First-principles data

Q: What does harmonic transition-state theory on r2SCAN+rVV10//rev-vdW-DF2 give for the reaction RuCp(CO)* → Ru(Cp)* + CO* on Ru(0001) (remark: the same calculation in rev-vdW-DF2 missed its lab check on barriers)?
A: The log10(kf/s⁻¹) at 200 °C is 10.1, the log10(kf/s⁻¹) at 300 °C is 10.6, the log10(kf/s⁻¹) at 400 °C is 11.0 and the log10 of the reverse rate constant in s⁻¹ at 300 °C, per site at unit coverages is 9.1.

Q: What does harmonic transition-state theory on RPBE//rev-vdW-DF2 give for the reaction MoCl4* + BH2* → MoCl3* + BH2Cl* on Mo(110) (remark: only an estimate, as no saddle converged)?
A: The log10 of the forward rate coefficient in s⁻¹ per surface site at 200 °C, for unit coverages of the reactants is 0.8, the log10 of the forward rate coefficient in s⁻¹ per surface site at 300 °C, for unit coverages of the reactants is 3.0, the log10 of the forward rate coefficient in s⁻¹ per surface site at 400 °C, for unit coverages of the reactants is 4.5 and the log10 of the reverse rate constant in s⁻¹ at 300 °C, per site at unit coverages is 11.2.